DFT results

Calculations on the reaction Ru(cymene)(tmm)* → Ru(CH2C(CH)CH2)(cymene)* + H* on Ru(0001) precovered with 10.1 H per nm² (1.59 nm² cell, cymene: p-cymene, tmm: trimethylenemethane) with harmonic transition-state theory on RPBE//rev-vdW-DF2 (remark: the search may have missed a lower arrangement of the layer; may be too fast, as any rise to the separated fragments isn't counted; the reactant is unbound in this method, so this means little) yield a log10(k_f/s⁻¹) at 200 °C of 13.0, a log10(k_f/s⁻¹) at 300 °C of 13.1 and a log10(k_f/s⁻¹) at 400 °C of 13.1. With harmonic transition-state theory on optB88-vdW//rev-vdW-DF2, we obtain for the reaction MoO2(acac)2* + O* → MoO2(acac)* + CH3C(O)2CHC(CH3)O* on Mo(111) (acac: acetylacetonate) (remark: the same calculation in rev-vdW-DF2 missed its lab check on barriers; the saddle is only one stage's, and another may be higher; the barrier may be too low, as DFT didn't follow the whole path; DFT didn't follow the whole path) a base-10 logarithm of the per-site forward rate constant in s⁻¹ at 200 °C and unit coverages of -0.6, a base-10 logarithm of the per-site forward rate constant in s⁻¹ at 300 °C and unit coverages of 1.7, a base-10 logarithm of the per-site forward rate constant in s⁻¹ at 400 °C and unit coverages of 3.3 and a log10 of the reverse rate coefficient in s⁻¹ per surface site at 300 °C, for unit coverages of the reacting species of -1.4.